Calculated properties

Formula & Space group & Case & Theory & Electron affinity (EA) [eV] \\
\hline
BaZnBO3F(11-22) slab & No. 174 & top layer O, then O and BaZnBF, from the bulk band edges & DFT-HSE06 & 1.31 \\